| compound | space group | system | method | remark | isotropic ²⁵Mg hyperfine coupling a [MHz] | axial ²⁵Mg hyperfine coupling b (A∥ = a + 2b) [MHz] |
|---|---|---|---|---|---|---|
| rock-salt magnesium oxide | - | substitutional titanium impurity at the magnesium site paired with an oxygen monovacancy (Ti_Mg–V_O), charge -1, spin 3/2, about C4v symmetry, nucleus: Mg with 5 O at 2.11 to 2.15 Å, 2.81 Å from the atom with the most spin, mean of 4 alike | HSE06 | the isotropic part lacks core polarization | -7.63 | -0.66 |
| boron nitride | F-43m, cubic | substitutional beryllium impurity at the boron site paired with a substitutional magnesium impurity at the boron site (Be_B–Mg_B), charge -1, spin 1/2, about Cs symmetry, nucleus: Mg with 4 N at 1.82 to 1.85 Å, part of the defect, 1.85 Å from the atom with the most spin | PBEsol on HSE06 geometries | the isotropic part lacks core polarization | 1.96 | -3.34 |
| HZO | Pc, monoclinic | substitutional lanthanum impurity at the hafnium site paired with a substitutional magnesium impurity at the hafnium site (La_Hf–Mg_Hf), polar orthorhombic phase, Hf and Zr in alternate (001) planes, charge 0, spin 1/2, about C1 symmetry, nucleus: Mg with 6 O at 2.00 to 2.27 Å, part of the defect, 3.09 Å from the atom with the most spin | r2SCAN on HSE06 geometries | a lower, rearranged state exists; the isotropic part lacks core polarization | 0.26 | -0.11 |
| 2H-aluminum nitride | - | substitutional magnesium impurity at the aluminum site paired with a hydrogen interstitial (Mg_Al–H_i), charge -1, spin 1/2, about Cs symmetry, nucleus: Mg with 4 N at 2.02 to 2.05 Å, part of the defect, 2.32 Å from the atom with the most spin | PBEsol on HSE06 geometries | this charge is never the stable one; the isotropic part lacks core polarization | -0.95 | -0.22 |